{"compound": "hydroxylated (101) face of α-cristobalite SiO₂ with 4.9 OH nm⁻² present as single silanols", "system": "band of the O-H stretch of weakly hydrogen-bonded OH bonded to Si (the highest in wavenumber of 3 such; 2 modes per cell) at the reacting site after the step Hf-O-H* + ZrCl4 → Hf-O-ZrCl3* + HCl (earlier: HfCl4 binds at O-H and loses Cl as HCl, then H2O replaces the grafted group's Cl with OH, releasing HCl (three times)), lateral cell size 1.6 nm²", "method": "rev-vdW-DF2", "remark": "the product may have lower forms", "average length of the stretching bonds [Å]": 0.977}